First-principles data

Crystal  Symmetry  System  Functional  Remark  Result
YRbO2  R-3m, #166  V_O  r2SCAN with HSE06 band edges  further charges may be stable  300 K emission peak width (FWHM) for capture of a VBM hole by the +1 charge state 0.55 eV
CuBiO2  P2_1/m, #11  Cu_Bi  r2SCAN+rVV10 with HSE06 band edges  further charges may be stable  300 K emission peak width (FWHM) for capture of a CBM electron by the 0 charge state 0.35 eV
SrCu2O2  I41/amd  N on O's site  r2SCAN with HSE06 band edges  further charges may be stable  300 K emission peak width (FWHM) for capture of a CBM electron by the 0 charge state 0.38 eV
B1 BaSe  -  O_Se  r2SCAN+rVV10 with HSE06 band edges  -  300 K emission peak width (FWHM) for capture of a CBM electron by the +1 charge state 0.43 eV
chalcopyrite AgGaSe2  I-42d  Ga on Ag's site  r2SCAN with HSE06 band edges  further charges may be stable  300 K emission peak width (FWHM) for capture of a VBM hole by the +1 charge state 0.35 eV
TaAg3S4  P-43m, #215  F_S  r2SCAN+rVV10 with HSE06 band edges  -  300 K emission peak width (FWHM) for capture of a VBM hole by the 0 charge state 0.45 eV
AlF3  P4/nmm, #129  Cl_F, crystallographic position 8j, x/a = 0.12, y/b = 0.12, z/c = 0.09  r2SCAN with HSE06 band edges  -  300 K emission peak width (FWHM) for capture of a CBM electron by the +1 charge state 0.83 eV
Cd2SeS  P3m1, #156  S_i  r2SCAN+rVV10 with HSE06 band edges  -  300 K emission peak width (FWHM) for capture of a CBM electron by the +1 charge state 0.34 eV